Simulation summary

DFT (r2SCAN) run on Na2Zr(O2)3 in P-62m finished: formation energy from the elements = -1.5 eV atom⁻¹
r2SCAN+rVV10 run on Zn2SnSe4 in I-4 finished: volume = 25 Å^3/atom
DFT (r2SCAN) run on orthorhombic NaMgVO₄ in Cmcm, temperature: 300 finished: κL along the highest-κ direction at 300 K (r2SCAN, BTE) = 3.31 W/m-K, κL (avg., isotopically pure, 300 K, r2SCAN-BTE) = 2.94 W/m-K, four-phonon contribution to the total scattering rate of heat-carrying phonons at 300 K (BTE, r2SCAN) = 19 %, phonon mean free path at which the normalized cumulative κL reaches 0.5 (BTE with r2SCAN, T = 300 K) = 4.1 nm, phononic thermal conductivity κph parallel to the crystallographic a axis at 300 K from the BTE at the r2SCAN level = 2.86 W/m-K, b-axis lattice thermal conductivity at 300 K from the Boltzmann transport equation with r2SCAN = 2.62 W/m-K
DFT (r2SCAN) run on Li4GeSi in R3m finished: theoretical density = 2.09 g/cm^3, energy relative to competing phases = 35 meV/atom, cohesion energy = 2.77 eV atom⁻¹, DOS at EF = 0.17 per eV per atom
r2SCAN+rVV10 run on orthorhombic Rb₂Te₂ in Pbam, gap: HSE06, wavelength: 500, thickness: 500 finished: calculated Kane energy parameter of the lowest vertical band-to-band transition = 0.00 eV
G0W0 with spin-orbit coupling run on Li3YBi2Se2S4 in C2/m finished: calculated band gap Eg = 2.0 eV
rev-vdW-DF2 run on monoclinic AlICl₄ in C2 finished: net magnetic moment μ = 0.0 μB per atom
DFT (r2SCAN) run on Cs2ZrO3 in Cmcm finished: theoretical density = 5.15 g/cm^3, energy relative to competing phases = -70 meV/atom, cohesion energy = 5.26 eV atom⁻¹ [experiment: density 5.2 g/cm³ (orthorhombic, theoretical (X-ray) density)]
phonons alone in PBEsol, at 300 K run on orthorhombic Li₃NiNCl in Imm2 finished: electron mean free path at 300 K = 62.3 nm
DFT (r2SCAN) run on tetragonal LiMg₂Tl₅ in P4/mmm finished: theoretical density = 8.97 g/cm^3, energy relative to competing phases = 41 meV/atom, cohesion energy = 1.97 eV atom⁻¹, DOS at EF = 0.38 per eV per atom
linear response in PBEsol run on rhombohedral BiTa₂S₄ in R3̄m finished: dimensionless e-ph coupling constant = 0.70
DFT (r2SCAN) run on rhombohedral Ca₄Ga₂As₂S₃ in R3̄m finished: volume = 23 Å^3/atom